Computed values

Co2NiAl3 (space group C2/m) | HSE06 | softest optical mode frequency at q = 0 (negative if unstable): 168.9 cm⁻¹
WMoIrRu (space group Pmmm) | PBEsol | softest optical mode frequency at q = 0 (negative if unstable): 111.6 cm⁻¹ | dimensionless electron–phonon coupling λ_el-ph: 0.559 | mean free path l_e of conduction electrons at 300 K: 6.915 nm
Ga3AlN2As2 (space group Cm), on the lattice of Ga3AlN2P2 | r2SCAN | softest optical mode frequency at q = 0 (negative if unstable): 52.45 cm⁻¹
Y2CuAgSn (space group Amm2), at 4 GPa | HSE06 | softest optical mode frequency at q = 0 (negative if unstable): 76.78 cm⁻¹
MgHfPtZn (space group F-43m), +0.75% biaxial strain in the (001) plane | HSE06 | softest optical mode frequency at q = 0 (negative if unstable): 90.50 cm⁻¹
Li2AgCl3 (space group Immm) | BEEF-vdW (remark: doubtful: the result may have an error that comes from the set-up or the analysis) | softest optical mode frequency at q = 0 (negative if unstable): -209.7 cm⁻¹
TaTiNb4Si4 (space group P4/m), +0.5% biaxial strain in the (001) plane | PBEsol | softest optical mode frequency at q = 0 (negative if unstable): 112.3 cm⁻¹
rhombohedral Al4C3 (space group R-3m) | r2SCAN | softest optical mode frequency at q = 0 (negative if unstable): 178.0 cm⁻¹ | average lattice thermal conductivity at 300 K: 29.23 W/m-K | basal-plane (⊥ c) lattice thermal conductivity at T = 300 K: 29.70 W/m-K | c-axis lattice thermal conductivity at 300 K: 28.32 W/m-K | average lattice thermal conductivity of the isotopically pure crystal at 300 K: 29.29 W/m-K